[RPBE] vacant O site near the interface of the HfO2/SiO2 stack on the (001) face of Si, 2.1 Å into the amorphous SiO2 from interface 3, the second interface of SiO2 with HfO2, total charge 0, reaction: Si-Si + H2 → Si-H + H-Si (remark: one path at one site in one model; not checked against measurements): ΔE‡ (forward) = 1.65 eV, backward barrier = 3.05 eV, reaction energy, ΔE = -1.39 eV
[HSE06] O vacancy near the amorphous Al2O3/β-Ga2O3(-201) interface, 1.0 Å into the amorphous Al2O3 from interface 2, total charge +1, reaction: H in the O vacancy → the vacancy + H on a nearby anion (remark: one path at one site in one model; not checked against measurements): ΔE‡ (forward) = 2.94 eV, backward barrier = 0.21 eV, reaction energy, ΔE = 2.73 eV
[HISS] an O vacancy near the interface of nitrided SiO2 on Si(001), 1.1 Å into the Si from interface 1, total charge 0, reaction: Si-Si + H2 → Si-H + H-Si (remark: one path at one site in one model; not checked against measurements): ΔE‡ (forward) = 2.02 eV, backward barrier = 1.99 eV, reaction energy, ΔE = 0.04 eV
[RPBE] •Si≡C3 defect near the SiO2/4H-SiC(11-20) interface, 0.8 Å into the 4H-SiC from interface 2, total charge 0, reaction: Si• + H2 → Si-H + H (remark: one path at one site in one model; the H2 is bound to the site; the same calculation in HSE06 missed its lab check): ΔE‡ (forward) = 0.12 eV, backward barrier = 0.03 eV, reaction energy, ΔE = 0.10 eV
[r²SCAN] a Ge dangling bond (backed by two Si and one Ge) near the interface of SiO2 on relaxed Si0.25Ge0.75(001), 0.9 Å into the Si0.25Ge0.75 from interface 1, total charge 0, reaction: Ge• + H2 → Ge-H + H (remark: one path at one site in one model; the released atom ends up bonded, not free; the same calculation in HSE06 missed its lab check): ΔE‡ (forward) = 0.65 eV
[r²SCAN] Ge_2O≡Ge dangling bond near the Ge(001)/Al2O3 interface, 0.3 Å into the Ge from interface 2, the lower (001) face of Ge against Al2O3, total charge +1, reaction: among the atoms of Ge-H + H in a bond of the channel, a step that breaks Ge-H, Ge-H, Ge-H and O-Al and forms Ge-H, Ge-Ge and O-H (remark: one path at one site in one model; a more direct path may be much lower; more than one step, with one saddle converged; not checked against measurements): ΔE‡ (forward) = 0.29 eV, backward barrier = 2.35 eV
[r²SCAN] DB_N (back bonds to two Ga and one Al) near the interface of Al2O3 with (0001)-oriented Al0.25Ga0.75N, 1.1 Å into the Al0.25Ga0.75N from interface 2, the N face, (000-1), of Al0.25Ga0.75N against Al2O3, total charge 0, reaction: N-H + H′2 → N-H′ + HH′ (remark: one path at one site in one model; not checked against measurements): ΔE‡ (forward) = 2.63 eV, backward barrier = 2.63 eV, reaction energy, ΔE = 0.00 eV
[r²SCAN+rVV10] regular gallium-oxygen bond near the interface of amorphous HfO2 on amorphous InGa3Zn2O8, 2.2 Å into the amorphous InGa3Zn2O8 from interface 1, total charge 0, reaction: Ga-O + HF → Ga-F + H-O (remark: one path at one site in one model; the bonds that change differ from those named; an end point may not be fully relaxed; more than one step, with one saddle converged; the path dips below its start; not checked against measurements): ΔE‡ (forward) = 0.82 eV
[HSE06] a-HfO2/a-In3GaZn2O8 interface with a nearby oxygen vacancy, 2.9 Å into the amorphous In3GaZn2O8 from interface 1, total charge 0, reaction: the O vacancy + H2 → 2 H on its cations (remark: one path at one site in one model; the reactants have a lower arrangement; not checked against measurements): ΔE‡ (forward) = 1.18 eV, reaction energy, ΔE = -0.06 eV
[HSE06] a Si dangling bond (backed by three N) near the interface of Si3N4 on the polar faces of Al0.25Ga0.75N, 1.0 Å into the amorphous Si3N4 from interface 2, the N face, (000-1), of Al0.25Ga0.75N against Si3N4, total charge 0, reaction: Si• + H2 → Si-H + H (remark: one path at one site in one model; not checked against measurements): ΔE‡ (forward) = 0.57 eV
[r²SCAN+rVV10] regular Al-O bond near the interface of Al2O3 on Ga-terminated GaAs(001), 1.2 Å into the amorphous Al2O3 from interface 1, the upper cation-terminated (001) face of GaAs against Al2O3, total charge 0, reaction: Al-O + H2O → Al-OH + H-O (remark: one path at one site in one model; not checked against measurements): ΔE‡ (forward) = 1.02 eV, backward barrier = 0.09 eV, reaction energy, ΔE = 0.93 eV
[r²SCAN] three-coordinated Si bonded to one Ge, one O and one Si near the interface of HfO2/SiO2 on Si0.75Ge0.25(001) biaxially strained to Si, 0.6 Å into the Si0.75Ge0.25 from interface 1, the upper (001) face of Si0.75Ge0.25 against SiO2, total charge 0, reaction: Si-H + HCl → Si-Cl + H2 (remark: one path at one site in one model; an end point may not be fully relaxed; not checked against measurements): ΔE‡ (forward) = 2.62 eV, backward barrier = 2.16 eV, reaction energy, ΔE = 0.46 eV